DFT results

At the r2SCAN level, the (110) surface of WMo3 (Cmcm) (ending in 2 Mo over WMo) shows a tensile surface stress averaged over directions of 2.6 N/m.